Calculated properties

the aqueous cleavage of the Si-Si bond of Si(OSiH3)3-SiH3 (a cluster model of silicon under its native oxide) by water, 3 further explicit waters, in pure water, associative path
functional: PBE0-D3(BJ)/SMD//B3LYP-D4
remark: this method missed its lab check; the change with temperature is unreliable
lg(k/s⁻¹) per bond from Eyring theory in pure H2O at 80 °C: -5.8
lg(k/s⁻¹) per bond from Eyring theory in pure H2O at 160 °C: -3.9

HF + GeH(OH)2(GeH3) → H2 + GeF(OH)2(GeH3) (in water), 1 M in pure H2O, no dissociation, no explicit solvent waters
functional: LC-ωPBE-D3(BJ)/SMD//B3LYP-D4
remark: checked against only a few measurements; the continuum hydrates HF too weakly
free energy of reaction ΔGr (T = 25 °C): -51.9 kJ/mol

antiparallel bilayer of PtSe2 on HfS2 with its upper layer shifted 5/12 of the cell's long diagonal from AbC CbA stacking, sites lettered from the bottom, anions in capitals, strained to a common lattice, AbC AcB is at 1/3
functional: r2SCAN+rVV10
remark: not checked against measurements
relative energy ΔE (reference: AbC AcB stacking): 10.02 meV per unit cell
vertical distance between the nearest atomic planes of adjacent layers: 3.167 angstrom
potential step (top vacuum minus bottom vacuum): -15.8 mV

SiHCl3 + Al(CH3)3 → SiHCl2CH3 + Al(CH3)2Cl (gas-phase ligand exchange)
functional: PBE0-D3(BJ)//ωB97X-D3(BJ)
remark: not checked against measurements
enthalpy barrier at 298 K with respect to the free reactants on the singlet potential energy surface: 49.2 kJ/mol

In-Ga-Zn oxide (amorphous, 1:3:2 metal atomic ratio), Ga atom (bonded to 4 O at 1.84 to 1.87 Å), pristine, quenched model 3
functional: HSE06 on r2SCAN geometries
remark: such values missed their lab check; a learned potential made the glass; the sign means little, as η is near 1
⁷¹Ga QCC (C_Q): -8.1 MHz

C (Fd-3m), interstitial F, neutral, 1 unpaired electron, 1e20 defects/cm³
functional: HSE06 (partly with r2SCAN force constants) + T-matrix and Boltzmann transport
remark: the same calculation in r2SCAN missed its lab check; leaves out scattering by the defect's spin or reorientation; from a small supercell, whose images affect the defect strongly; rough, as an atom is too loosely held to be harmonic
lattice thermal conductivity κL at 300 K with the defect modeled as a massless force-constant perturbation: 753 W/mK

SiCl4 adsorbed on TiN(111), with a full layer of F in the places of the next N, coverage 1.08 per nm², intact
functional: vdW-DF2
remark: not checked against measurements; an idealized termination
electronic adsorption energy ΔE_ads, exothermic negative: -0.38 eV

clean Ir(111) vs. amorphous SiO2 with 4.1 OH/nm², initial uptake of HfCl4 with no inhibitor, gas-phase precursor at a pressure of 10 Pa
functional: transition-state theory on optB88-vdW//r2SCAN+rVV10 (no better than guessing on published processes)
remark: r2SCAN+rVV10 missed its lab check on sticking probabilities; first steps on ideal surfaces, not a film's selectivity; one patch of a glass that a learned potential made; the slab has a lower form; this approach missed its lab check on selectivity; uptake on Ir(111) may be too high
log10 of the uptake selectivity for Ir(111) over SiO2 (ratio of rates) at 150 °C: 0.0

ion-pair production in the gas phase (e + MoO2ClI → MoO2I⁺ + Cl⁻ + e)
functional: r2SCAN-D4//ωB97X-D3(BJ)
remark: not checked against measurements
reaction threshold energy from thermochemistry at 0 K: 9.67 eV

amorphous SiO2 with 4.1 OH per nm², C atom (in a molecule with no bond to the surface; bonded to 3 H and O; one of 3 alike) of intact adsorbed SiPh(OMe)3, coverage 0.69 per nm²
functional: r2SCAN on r2SCAN+rVV10 geometries
remark: one small patch, and a learned potential made the glass; the surface is metastable, as it has a lower form
ground-state partial charge on C from Bader analysis: 0.43 e
net Bader charge of the core-ionized carbon atom, core-hole charge included: -0.59 e
ΔN_Bader of the adsorbate (core-hole state minus ground state, overestimates charge transfer): 0.05
range of initial-state C 1s core-level shifts among like atoms (max − min): 0.14 eV

gaseous PtCl4, name: platinum tetrachloride
functional: ωB97X-D3(BJ)
energy of zero-point vibrations: 0.142 eV
maximum harmonic wavenumber ν̃_max: 420 cm-1

one Ni atom on free-standing monolayer 1H-MoS2 with O in place of one S of the upper face
functional: RPBE on r2SCAN+rVV10 geometries
remark: the same calculation in r2SCAN+rVV10 missed its lab check
adsorption energy at the most stable site, relative to the isolated atom (positive = bound): 2.65 eV
saddle-point energy for permeation relative to the free atom: 1.85 eV
lowest-energy-site energy with respect to an adatom on the pristine monolayer: 0.00 eV
transition-state energy for passing through the sheet, relative to an adatom on the pristine sheet: 4.50 eV

aqueous conversion of [Zn(C2H3N3)(H2O)5]²⁺ (octahedral, singlet, ligand bound by 1 ring N, protonated at ring N) to [Zn(C2H3N3)(H2O)4]²⁺ (trigonal bipyramidal, singlet, ligand bound by 1 ring N, protonated at ring N), balanced by liquid water; ligand, in any protonation state: 1,2,4-triazole
functional: r2SCAN-D4/SMD//B3LYP-D4 with no outer waters
remark: not checked against measurements
ΔG° at 25 °C: 14.1 kJ/mol

sulfur at a Σ5 (001) twist boundary in body-centered cubic molybdenum, interstitial occupancy, solute areal density of 2.01×10¹⁴ cm⁻²
functional: r2SCAN + Landauer transport
remark: this method missed its lab check on pure metals' clean boundaries; may not be converged
solute-induced increase in specific grain boundary resistance: 0.28 fΩ m²
specific resistance: 1.40 fΩ m²
average electron reflection coefficient: 63.3 %
conductance per area from the Landauer formula: 0.4535 ×10¹⁵ S/m²

SiH3(NiPr2) on the 2×1 reconstructed Si(100) surface terminated by one F per dimer atom, coverage 0.85 per nm², reacted: split into SiC6H16NF (with F from the surface, unbound) and H (on Si), 1 Si-H bond opened
functional: rev-vdW-DF2//r2SCAN+rVV10
remark: not checked against measurements; other products may be lower
reaction energy for chemisorption from the gas, with reaction at the surface (negative = exothermic): -1.15 eV

reaction AlH2(SiH3)(g) → AlH2(g) + SiH3(g)
functional: PBE0-D3(BJ)//ωB97X-D3(BJ)
remark: not checked against measurements
BDE(0 K): 2.86 eV